| compound | space group | theory | formation energy per atom [eV/atom] |
|---|---|---|---|
| cubic AlLa$_{3}$C | Pm$\bar{3}$m | DFT-r2SCAN | -0.32 |